Formula; Case; Theory; Remark; Solute-induced increase in specific grain boundary resistance [fΩ m²]; Area-normalized resistance [fΩ m²]; Mean electron reflection probability [%]; Landauer conductance per unit cross-sectional area [×10¹⁵ S/m²]
O dopant at a symmetric tilt grain boundary in bcc W (Σ17, boundary plane (530), rotation axis [001]); interstitial, 3.42 solute atoms/nm²; LAK + Landauer transport; "the same calculation in r2SCAN missed its lab check on pure metals' clean boundaries; the solute changed the boundary's structure; the functionals differ widely on the added resistance; may not be converged"; -0.25; 1.52; 52.8; 0.3462
Mn on Ti sites of the (131) twin boundary in the C54 polymorph of TiSi2; 2.74 solute atoms per nm², axes named a < b < c; LDA + Landauer transport; "the same calculation in r2SCAN missed its lab check on pure metals' clean boundaries; the functionals differ widely on the added resistance; what a magnetic solute adds depends strongly on the functional; the functionals differ on the solute's moment; may not be converged; its magnetic state is unsure"; 0.44; 2.38; 59.7; 0.2507